DFT results

Calculations on the Sc–La complex (Sc_Zr–La_Zr) in monoclinic ZrO2 (charge -1, spin 1/2, about C1 symmetry, nucleus: Zr with 7 O at 2.03 to 2.35 Å, 3.84 Å from the atom with the most spin) with DD-PBE0 on HSE06 geometries (remark: this charge is never the stable one) yield a CQ(⁹¹Zr) of -24.5 MHz and a net spin within the atom's Voronoi cell of 0.003 electrons.